First-principles data

ordered CdSe₀.₅Te₀.₅ (space group P3m1), (11-20) surface, film thickness 4.4 Å / GGA-PBEsol / ionization energy 5.67 eV
NiAl (space group P4/mmm) / GGA-PBEsol / density 6.068 g/cm³ / mean distance to the nearest neighbour 2.479 Å / mean distance from Al to its 12 nearest neighbours 2.604 Å / mean distance from Ni to its 12 nearest neighbours 2.604 Å; vs experimental value: NiAl (Pm-3m): density 5.86 g/cm³
ordered Ti₀.₅Zr₀.₅O₂ (space group I-4m2) / vdW-DF-cx / volume 12.9 Å³/atom
GeSb₂SeTe₃, neutral Se-on-Sb antisite (SeSb) (site 1 of 2) in a sheet, 28-atom supercell, elemental reference states / DFT-LDA (remark: doubtful: it includes the strain energy of another functional's geometry) / defect formation energy 0.99 eV
chalcopyrite InCuSe₂ (space group I-42d) / r²SCAN (remark: doubtful: the gap is so narrow that the bands may be crossed or inverted) / calculated smallest direct gap 0.049 eV; vs experimental value: band gap 1.05 eV (chalcopyrite, direct)
Mo₄Ta (space group I4/m) / PET-OMAD-S (machine-learned potential) / energy of formation -0.09 eV/atom
TiSe (space group P6₃/mmc) / DFT-LDA (remark: doubtful) / mean Fermi velocity 2.513 10⁵ m/s
Ti₄CS (space group I-4m2) / GGA-PBEsol (remark: doubtful: it includes the strain energy of another functional's geometry) / energy of formation -0.71 eV/atom